PBEsol ΔSCF on r²SCAN geometries predicts that substitutional scandium on the aluminum site paired with substitutional silicon on the aluminum site in aluminum nitride (charge -1, atom: Sc with 4 N at 2.05 to 2.16 Å and 1 Si at 2.59 Å, part of the defect) (remark: such values missed their lab check, which had only other elements) has a Sc 2p BE shift referenced to the scandium-on-aluminum defect with charge 0 of -1.53 eV.